{"formula": "amorphous SiO2 with 4.1 OH per nm²", "case": "reaction [C4H9O3P]H* + Mo(NtBu)2(NMe2)2 → [C4H9O3P]Mo(NtBu)2(NMe2)* + HNMe2 (Mo(NtBu)2(NMe2)2 = bis(tert-butylimido)bis(dimethylamido)molybdenum) at a full inhibitor layer of butylphosphonic acid (bound by BuPO3H2 + OH* → PC4H10O3* + H2O; 3.4 per nm²), 1.45 nm² cell", "xc": "rev-vdW-DF2//r2SCAN+rVV10", "remark": "not checked against measurements; from a constrained structure, not a true saddle; one patch of a glass that a learned potential made; the slab has a lower form", "TS energy relative to separated reactants [eV]": -0.86}